When a Zr atom (bonded to 6 O at 2.00 to 2.64 Å and 1 Al at 2.89 Å; 1.8 Å from the defect's centre; 0.3 Å into the amorphous ZrO2 from the interface) at an O vacancy (charge 0; 0.5 Å into the amorphous Al2O3 from the interface) in a stack of a-ZrO2-coated a-Al2O3 is calculated with PBEsol ΔSCF on HSE06 geometries (remark: atoms' shifts narrowly missed their lab check; one small model of the interface), the Zr 3d core-level shift with respect to the mean binding energy in the interior of a-ZrO2 without the defect is -0.27 eV, the initial-state component of the Zr 3d binding-energy shift, referenced to the average peak position inside the pristine a-ZrO2 is -0.01 eV and the ΔBE(Zr 3d), final-state component, w.r.t. avg. BE inside defect-free a-ZrO2 is -0.26 eV.